{"compound": "atomic H on NiSi2(111), Si termination, precovered by 15.6 Si per nm²", "system": "surface cell area 1.15 nm²", "method": "r²SCAN+rVV10//rev-vdW-DF2", "remark": "the same calculation in rev-vdW-DF2 missed its lab check on clean surfaces", "E_form (ref. H2(g)) [eV]": -0.18, "weakening of adsorption relative to the clean surface (positive if weaker) [eV]": 0.23}
{"compound": "interstitial C near the interface of Al2O3 on 4H-SiC(0001)", "system": "4.4 Å into the amorphous Al2O3 from interface 2, the C face, (000-1), of 4H-SiC against Al2O3, bonded to 1 Al + 2 O at charge +2, bonded to 3 Al + 1 O at charge -2, Fermi level at the VBM of 4H-SiC, against graphite", "method": "r2SCAN", "remark": "one site in one model; includes a wider rearrangement of the stack; not checked against measurements", "defect formation energy E_f for q = +2 [eV]": 2.36, "defect formation energy E_f for q = 0 [eV]": 4.43, "defect formation energy E_f for q = -1 [eV]": 5.72}
{"compound": "CH3CH2O(ads) on CH2CHCH2-precovered Ru(0001) with a CH2CHCH2 areal density of 2.9 × 10^14 cm⁻²", "system": "surface cell area 1.02 nm²", "method": "optB88-vdW//rev-vdW-DF2", "remark": "the same calculation in rev-vdW-DF2 missed its lab check on clean surfaces", "ΔEf (vs. CH4(g), H2O(g), H2(g)) [eV]": 0.76, "weakening of adsorption relative to the clean surface (positive if weaker) [eV]": 0.14}
{"compound": "Ge on Si's site near the interface of SiO2 on Si0.75Ge0.25(001) strained to Si", "system": "3.3 Å into the amorphous SiO2 from interface 2, at a site bonded to 4 O, Fermi level at the VBM of Si0.75Ge0.25, against Ge and Si", "method": "r2SCAN", "remark": "one site in one model; not checked against measurements", "defect formation energy E_f for q = 0 [eV]": 3.77}
{"compound": "OH adsorbed on Mo(110) already carrying 5.3 I adatoms per square nanometre", "system": "surface cell area 1.12 nm²", "method": "optB88-vdW//rev-vdW-DF2", "remark": "the same calculation in rev-vdW-DF2 missed its lab check on clean surfaces; the layer rearranges into a higher form than its reference, and a lower one may exist", "E_form using H2O gas and H2 gas as references [eV]": -1.02, "weakening of adsorption relative to the clean surface (positive if weaker) [eV]": 0.44}
{"compound": "SiH3SiHSiH3/CO-covered δ-Ni2Si(100) (b < a < c, Ni-terminated, 5.7 CO/nm²)", "system": "surface cell area 1.05 nm²", "method": "rev-vdW-DF2", "remark": "this method missed its lab check on clean surfaces; the layer rearranges into a higher form than its reference, and a lower one may exist; an adsorbate has partly split", "E_form using SiH4 gas and H2 gas as references [eV]": -1.67}
{"compound": "interstitial H atom in the vicinity of the a-La2O3/a-SiO2 interface", "system": "distance to interface 2 = 3.5 Å, in a-SiO2, CN(O) = 1 at q = +1, CN(Si) = 1 at q = -1, EF - E_VBM(a-La2O3) = 0, μ referenced to H2 molecules", "method": "r2SCAN", "remark": "one site in one model; its depth differs with its charge; not checked against measurements", "defect formation energy E_f for q = -1 [eV]": 3.31}
{"compound": "N-on-O substitutional defect near the amorphous Al2O3/amorphous InGaZn4O7 heterointerface", "system": "6.4 Å into the amorphous InGaZn4O7 from interface 1, at a site bonded to 1 Ga + 1 In + 2 Zn, Fermi level at the VBM of amorphous InGaZn4O7, against N2 molecules and O2 molecules", "method": "HISS", "remark": "one site in one model; a nearby site is lower; a lower state of another sort isn't counted; includes a wider rearrangement of the stack; not converged with the cell's size; not checked against measurements", "defect formation energy E_f for q = +5 [eV]": -4.96}
{"compound": "Ti(CH2)(CH3)/Ti5Si3(0001) with mixed Si/Ti termination", "method": "rev-vdW-DF2", "remark": "this method missed its lab check; the program warned about an electronic state; some starts fell apart, so it may be short-lived", "ΔEf (vs. Ti(s), CH4(g), H2(g)) [eV]": 0.05}
{"compound": "Al(dmap)I adsorbed on Al-terminated NiAl(100)", "system": "dmap: 1-dimethylamino-2-propoxide", "method": "r²SCAN+rVV10//rev-vdW-DF2", "remark": "the same calculation in rev-vdW-DF2 missed its lab check; some starts fell apart, so it may be short-lived", "E_f relative to solid Al and gas-phase CH4, H2O, NH3, HI and H2 molecules [eV]": 0.11}
{"compound": "HCO adsorbed on the MeCp-precovered Rh(211) surface (1.7 MeCp/nm²)", "system": "surface cell area 1.78 nm²", "method": "r²SCAN+rVV10//rev-vdW-DF2", "remark": "the same calculation in rev-vdW-DF2 missed its lab check on clean surfaces; the layer rearranges into a lower form than its reference; the slab's lower magnetic state isn't used", "ΔEf (vs. CH4(g), H2O(g), H2(g)) [eV]": 1.08}
{"compound": "interstitial Ga atom in the vicinity of the a-HfO2/a-InGaZn4O7 interface", "system": "0.1 Å into the amorphous HfO2 from interface 2, bonded to 5 O at charge +3, bonded to 5 O at charge +1, Fermi level at the VBM of amorphous InGaZn4O7, against α-Ga", "method": "HSE06", "remark": "one site in one model; a hybrid's energy for a metal is a doubtful reference; not checked against measurements", "defect formation energy E_f for q = +3 [eV]": -8.95, "defect formation energy E_f for q = +2 [eV]": -4.83, "defect formation energy E_f for q = +1 [eV]": -2.72}